Calculated properties

When the reaction [C6H6O3P]* + Ru(tmm)(CO)3 → [C6H6O3P]Ru(tmm)(CO)2* + CO (Ru(tmm)(CO)3 = tricarbonyl(trimethylenemethane)ruthenium) at a full inhibitor layer of phenylphosphonic acid (bound by PhPO3H2 + OH* → PC6H6O3* + H2O; 3.4 per nm²), less one molecule per cell, on a-SiO2 (4.1 OH/nm²) (1.45 nm² supercell, gas pressure 10 Pa) is calculated with transition-state theory on optB88-vdW//r²SCAN+rVV10 (remark: not checked against measurements; one patch of a glass that a learned potential made; the slab has a lower form; with estimated vibrations), the log10 of the rate constant of desorption of the gaseous product in s⁻¹ (250 °C) is 12.6.
We ran transition-state theory on optB88-vdW//r²SCAN+rVV10 on the reaction Cl* + Hf(OtBu)4 → OtBu* + HfCl(OtBu)3 (Hf(OtBu)4 = tetrakis(tert-butoxo)hafnium) on (-111) facet of monoclinic HfO2 bearing 2.3 terminal and 6.9 bridging chlorine atoms per square nanometer (1.31 nm² supercell, gas pressure 10 Pa) (remark: not checked against measurements; includes the strain of a crowded layer) and found that its log10 of the rate constant of desorption of the gaseous product in s⁻¹ (250 °C) is 10.6.